hydroxylated monoclinic HfO2(-111), with 2.3 terminal OH and 2.3 bridging OH per nm², surface Hf atom (bonded to 6 O, and to O of the adsorbate; 1.8 Å below the adsorbate-free surface's top heavy atom) beside intact adsorbed H2O2, coverage 0.76 per nm² by PBEsol ΔSCF on r2SCAN+rVV10 geometries (remark: its lab check passed, but had no case like this; less sure for a transition metal in a compound) -> binding energy offset of the hafnium 4f7/2 photoemission peak from the substrate's own peak 0.10 eV